Computed values

Compound; Space group; Theory; Result
rhombohedral Mg₄TeSe₃; R3̄m, #166; r2SCAN+rVV10; "mass density 4.43 g/cc; E_hull (compound itself excluded from the hull) 37 meV per atom; crystal binding energy relative to isolated atoms 3.55 eV per atom"
orthorhombic La₂RuN₃; Immm, #71; r2SCAN meta-GGA; K0 159 GPa